First-principles data

r²SCAN predicts that V6CoGa (F4132) (remark: the magnetic order is undecided) has a total magnetic moment per atom of 0.00 μB/atom. r²SCAN gives PdBe4 (I4/m) a ΔH_f of -0.25 eV/atom. r2SCAN+rVV10 gives Mo2Os2N (R-3m) (partner: sapphire(0001), face: (0 0 1)) an adhesion energy per unit area on α-Al2O3(0001) calculated with r2SCAN+rVV10 of 2.39 J/m2, a wetting ratio on sapphire(0001) (r2SCAN+rVV10) of 0.39 and an interfacial energy with sapphire(0001) (r2SCAN+rVV10) of 2.76 J/m2. HSE06 predicts that ZnInGaAs2S (Cm) has a theoretical bandgap of 1.26 eV. r²SCAN gives Rb8AuIn11 (P6_3/m) a ΔH_f of -0.28 eV/atom. phonons alone in r2SCAN, at 300 K gives Sc2Al5Si (P4/mmm) (spin-orbit: if heavy) a r2SCAN electron-phonon resistivity at room temperature, SOC-corrected where applicable of 12.95 uOhm cm and a r2SCAN electron mean free path at room temperature, including any spin-orbit correction of 10.6 nm. r2SCAN+U gives zircon lutetium orthovanadate a total magnetic moment per atom of 0.00 μB/atom. GGA-PBEsol gives a (103) slab of TiVTc4 (P4/mmm) a surface formation energy of 2.99 J/m2.